Simulation summary

According to HSE06, a native bismuth interstitial in orthorhombic BiScO<sub>4</sub> [Cmmm] (remark: further charges may be stable) has a (0/+1) charge transition level above the VBM of 1.74 eV and a donor ionization energy (0/+1) of 0.01 eV. At the HSE06 level, F on O's site next to a vacancy of Hf in HfSiO4 [I41/amd] (remark: the host may rearrange around F_O–v_Hf(+1)) shows a (-1/+1) charge transition level above the VBM of 1.41 eV and a (-1/+1) charge transition level below the CBM of 5.83 eV.